DFT results

dissociation of adsorbed BH₂I into adsorbed BH₂ and I on Mo(111) by rev-vdW-DF2 (remark: this method missed its lab check; no saddle was found on the path; a reactant or product has no intact minimum) -> maximum energy along the proposed reaction path, relative to the gas-phase reactant -0.60 eV